Simulation summary

SrCaPd₂Ga₄ (space group Amm2) | r2SCAN | G-modulus: 23.7 GPa | Young's modulus: 62.0 GPa | Poisson coefficient: 0.31 | mass density: 6.26 g/cm^3 | bulk modulus −V(∂P/∂V): 47.7 GPa | universal anisotropy factor AU: 1.5
Ca₂ScPt₄Ge₃ (space group P4̄m2) | r2SCAN | G-modulus: 21.3 GPa | Young's modulus: 59.8 GPa | Poisson coefficient: 0.41 | mass density: 9.74 g/cm^3 | bulk modulus −V(∂P/∂V): 96.0 GPa | universal anisotropy factor AU: 5.0